DFT results

Task: estimate the HSE06 result for Li2Ga2SSe3 [C2].
Answer: conduction-band effective mass 0.28 m_0

Task: estimate the HSE06 result for Sc2ZnSb [Amm2].
Answer: electronic DOS in a window of about ±0.2 eV centered on the Fermi energy 0.518 states/eV per atom and average v_F 4.199 10⁵ m/s

Q: What does OFR2 give for NiCr4AgTe8 [F-43m]?
A: The electronic DOS in a window of about ±0.4 eV centered on the Fermi energy is 0.451 states/eV per atom, the DOS spin polarization near E_F is 30.13 % and the max. atomic spin moment m_s is 3.001 μB.

Q: What does rVV10 give for B6P5N [P-62m]?
A: The conduction-band effective mass is 0.21 m_0.

Q: What does r2SCAN give for BiSrBaI [R3m]?
A: The volume is 44.4 A^3/atom.

Q: What does r2SCAN give for CaGa2TiO6 [R3]?
A: The enthalpy of formation is -2.67 eV/atom.

Q: What does MACE-MPA-0 (machine-learned potential) give for Ba2SrMg [F-43m] (remark: without LO-TO splitting)?
A: The highest optical phonon frequency at Γ is 85 1/cm.

Q: What does PBEsol give for VFeCoGa [F-43m] (+1.6% biaxial strain in the (001) plane, other dimensions held)?
A: The wavenumber of the lowest-lying optical phonon at the Brillouin zone centre (negative if imaginary) is 190.7 1/cm.